With HSE06 on r²SCAN geometries, we obtain for an O atom (bonded to 2 In and 2 Ga; 3.44 Å from the defect) at an O vacancy with one H 2.6 Å away (charge -1; as H on metal; the missing O was bonded to 2 In and 1 Ga; the metals nearest to the vacant site are In at 1.4 Å, In at 1.9 Å, Ga at 2.2 Å, In at 3.4 Å and In at 3.4 Å) in amorphous In-Ga oxide (In:Ga = 2:1) (remark: such values missed their lab check; a learned potential made the glass; metals trap two of the electrons, and in HSE06 such forms are almost never as stable as charge +1) an electric quadrupole coupling constant C_Q of the O-17 nucleus of 1.57 MHz.

With r2SCAN, we obtain for interstitial O in amorphous In-Ga-Zn oxide (In:Ga:Zn = 1:1:2) (at a site where it rests at charge 0 as a peroxide ion, with O bonded to Ga at 1.89 Å, Ga at 1.97 Å, and O bonded to Zn at 2.10 Å, In at 2.14 Å) (remark: a learned potential made the glass; not checked against measurements, and a related check on crystals missed; one site in one model; includes a lasting rearrangement of the glass) a charge-state transition level (0/-2) referenced to the VBM of 0.33 eV.

Calculations on an O atom (neighbours Zn at 2.01 Å (which has 4 O), In at 2.11 Å (5 O), In at 2.11 Å (6 O); 2.48 Å from the defect) at an O vacancy with one H 3.8 Å away (charge -1; as H on metal; the missing O was bonded to 3 In and 1 Zn; the metals nearest to the vacant site are Zn at 1.8 Å, In at 1.8 Å, In at 2.2 Å, Zn at 2.9 Å and In at 3.2 Å) in a-In-Zn-O (cation ratio In:Zn = 2:1) with HSE06 ΔSCF on r²SCAN geometries (remark: not checked against measurements; a learned potential made the glass; it may ionize in a larger cell; metals trap two of the electrons, and in HSE06 such forms are almost never as stable as charge +1; without the cell's charged background, about 0.2 eV higher per unit of positive charge) yield an O 1s core-level shift (CLS) from the mean O binding energy in the pristine film of -0.87 eV.

With CCSD(T)//ωB97X-D3(BJ) (ωB97X-V for some structures), we obtain for the gas-phase protolysis RuCl4 + HCOOH → Ru(HCOO)Cl3 + HCl (remark: the same calculation in ωB97M-V missed its lab check on transition metals' reaction enthalpies; a ground state's spin is unsure) a H(products) − H(reactants) at 298 K of 10.0 kJ mol⁻¹.

With ωB97M-V/SMD//B3LYP-D4 with no outer waters, we obtain for [Ag(C<sub>2</sub>H<sub>4</sub>NO<sub>2</sub>)<sub>2</sub>]- (solvent: water) (distorted T-shaped, singlet, ligand bound by 2 amine N and 1 carboxyl O; ligand, in any protonation state: glycinate) a HOMO eigenvalue of -8.938 eV, a lowest virtual orbital energy ε<sub>L</sub> (possibly a diffuse state) of 0.898 eV, a continuum solvation energy of -411.0 kJ mol⁻¹ and an electric dipole moment with respect to the center of mass of 24.76 D.

With r2SCAN, we obtain for Sn on La's site in hexagonal La2O3 in P-3m1 (net spin 0 μB at charge +1 and 1 μB at charge 0, in a metastable form at charge 0) (remark: one charge is never the lowest (negative U); one vibration describes it poorly; the host also self-traps holes; such values missed their lab check) a PL band width W(0 K) for hole capture by the 0 state of 0.41 eV.

Calculations on CdTe in #216 (stretched equally in all directions within (110), thickness unconstrained) with r2SCAN (remark: past the first instability in r2SCAN) yield an interatomic distance of the most elongated Cd-Te neighbor pair at 12% applied biaxial strain of 3.116 angstrom, an interatomic distance of the most elongated Cd-Te neighbor pair at 14% applied biaxial strain of 3.189 angstrom, an interatomic distance of the most elongated Cd-Te neighbor pair at 16% applied biaxial strain of 3.273 angstrom and an interatomic distance of the most elongated Cd-Te neighbor pair at 18% applied biaxial strain of 3.368 angstrom.

Calculations on the metal atom (of those within 4 Å) whose 1s level changes most at interstitial H (charge +1) in non-crystalline In–Ga–Zn oxide with [In]:[Ga]:[Zn] = 1:2:1 with LAK on r²SCAN geometries (remark: such values missed their lab check; a learned potential made the glass; some sites include a lasting rearrangement of the glass) yield a largest magnitude of the ⁷¹Ga quadrupole coupling constant C_Q over 9 sites where the metal is Ga of 22.8 MHz, a 1σ scatter in the magnitude of C_Q(⁷¹Ga) over 9 sites occupied by Ga of 3.6 MHz, a mean absolute quadrupolar coupling constant C_Q (e²qQ/h) of ⁷¹Ga over the 5 sites with 4 O neighbours of 19.7 MHz and a mean absolute quadrupolar coupling constant C_Q (e²qQ/h) of ⁷¹Ga over the 4 sites with 5 O neighbours of 16.5 MHz.